Computed values

Compound & Space group & Method & Remark & Formation energy [eV/atom] \\
\hline
In5LiS4Se4 & P-42m & MS2 & doubtful: it includes the strain energy of another functional's geometry & -0.69 \\
Sr4Zn & I4/m & vdW-DF3-opt1 & doubtful: it includes the strain energy of another functional's geometry & -0.06 \\
MgSbSe3 & R-3 & DFT-LDA & - & -0.45 \\
Nb3Ge2 (niobium germanide) & P4/mbm & r2SCAN+D3(BJ) & - & -0.53 \\